Computed values

Compound; Space group; Method; me* (DOS) [m_e]; Nc at 300 K [cm^-3]; Splitting between the lowest and second-lowest conduction bands [eV]; Hole mass [m_e]; Hole DOS effective mass [m_e]; VB effective density of states at 300 K [cm^-3]
LiGaGeO4; #148; DFT (r2SCAN); 0.43; 7.1e+18; 1.94; 9.8; 15; 1.5e+21